Formula & Space group & Functional & Average interband contribution to Im(ε) in the 800–2500 nm range \\
\hline
Zr3Pd4P3 & Pnma & r2SCAN & 29 \\
Pr2Mo2C3 & P2_1/c & r2SCAN & 29 \\
LaRhGeSi2 & I4mm & r2SCAN & 33 \\
La5Sn2N2 & P4/mmm & r2SCAN+rVV10 & 10 \\